DFT results

| Formula | Symmetry | Method | Result |
|---|---|---|---|
| SrSi2 | P4_332, cubic | r2SCAN | single-axis rms displacement u_rms (Sr, 0 K) 0.046 Å; single-axis rms displacement u_rms (Si, 0 K) 0.053 Å |
| La4Cu4O4SeS3 | P4mm | r2SCAN | single-axis rms displacement u_rms (La, 0 K) 0.033 Å; single-axis rms displacement u_rms (Cu, 0 K) 0.058 Å; single-axis rms displacement u_rms (O, 0 K) 0.056 Å; single-axis rms displacement u_rms (Se, 0 K) 0.043 Å; single-axis rms displacement u_rms (S, 0 K) 0.053 Å |
| NiSiSe3 | C2/m, monoclinic | r²SCAN+rVV10 | single-axis rms displacement u_rms (Ni, 0 K) 0.045 Å; single-axis rms displacement u_rms (Si, 0 K) 0.050 Å; single-axis rms displacement u_rms (Se, 0 K) 0.045 Å |
| PdRb2P2 | Cmcm, orthorhombic | r²SCAN+rVV10 | single-axis rms displacement u_rms (Rb, 0 K) 0.055 Å; single-axis rms displacement u_rms (Pd, 0 K) 0.044 Å; single-axis rms displacement u_rms (P, 0 K) 0.058 Å |
| ZrNa2Se3 | C2/m, monoclinic | r2SCAN | single-axis rms displacement u_rms (Na, 0 K) 0.074 Å; single-axis rms displacement u_rms (Zr, 0 K) 0.043 Å; single-axis rms displacement u_rms (Se, 0 K) 0.044 Å |
| NbOCl3 | P-42_1m, tetragonal | r²SCAN+rVV10 | single-axis rms displacement u_rms (Nb, 0 K) 0.041 Å; single-axis rms displacement u_rms (O, 0 K) 0.065 Å; single-axis rms displacement u_rms (Cl, 0 K) 0.063 Å |
| ZrPdBa2O6 | Fm-3m, cubic | r2SCAN | single-axis rms displacement u_rms (Ba, 0 K) 0.034 Å; single-axis rms displacement u_rms (Pd, 0 K) 0.027 Å; single-axis rms displacement u_rms (Zr, 0 K) 0.031 Å; single-axis rms displacement u_rms (O, 0 K) 0.058 Å |
| VHfO4 | P2/c, monoclinic | r²SCAN+U | single-axis rms displacement u_rms (Hf, 0 K) 0.027 Å; single-axis rms displacement u_rms (V, 0 K) 0.036 Å; single-axis rms displacement u_rms (O, 0 K) 0.052 Å |
| SnO | Pmn2_1, orthorhombic | r²SCAN+rVV10 | single-axis rms displacement u_rms (Sn, 0 K) 0.041 Å; single-axis rms displacement u_rms (O, 0 K) 0.062 Å |
| ordered CrSe1.5S0.5 | P3m1, trigonal | r²SCAN+rVV10 | single-axis rms displacement u_rms (Cr, 0 K) 0.041 Å; single-axis rms displacement u_rms (Se, 0 K) 0.041 Å; single-axis rms displacement u_rms (S, 0 K) 0.049 Å |
| MnTiO3 | R3c | r²SCAN+U | single-axis rms displacement u_rms (Mn, 0 K) 0.044 Å; single-axis rms displacement u_rms (Ti, 0 K) 0.038 Å; single-axis rms displacement u_rms (O, 0 K) 0.055 Å |
| Sr3GeTe4 | Pmn2_1, orthorhombic | r²SCAN+rVV10 | single-axis rms displacement u_rms (Sr, 0 K) 0.046 Å; single-axis rms displacement u_rms (Ge, 0 K) 0.058 Å; single-axis rms displacement u_rms (Te, 0 K) 0.043 Å |